Computed values

* Cr₂FeMnMo₂ (C2/m, No. 12): r2SCAN (remark: doubtful: the cells may be in different spin or electronic states, so their differences needn't come from the stated change) Mo₂Cr₃Fe–Mo₂Mn₃Fe mixing energy (R-3m endmembers as reference) 11.61 meV per atom